Computed values

formula; symmetry; system; theory; remark; result
InGa2AlO6; R3, #146; neutral indium vacancy, 40-atom supercell, referenced to the pure elements; PBE; -; defect formation enthalpy ΔHf 7.39 eV
BaSrTiNbO6; Pmmm, #47; -; PBEsol+U; doubtful: it includes the strain energy of another functional's geometry; ΔH_mix relative to Sr2TiNbO6 (P4/mmm) and Ba2TiNbO6 (P4/mmm) 1.083 meV atom⁻¹